{"formula": "hydrogen interstitial (H_i) in amorphous InGaZnO4", "case": "Zn-bound H in charge state 0, bond length 1.98 Å, min. H···O separation 2.37 Å", "xc": "r²SCAN", "remark": "a learned potential made the glass", "H Bader charge [e]": -0.10}